Compound; Symmetry; Functional; Lowest optical phonon at the zone centre (negative if imaginary) [cm⁻¹]
tetragonal AlBSb₂; P-4m2, #115; HSE; 56.56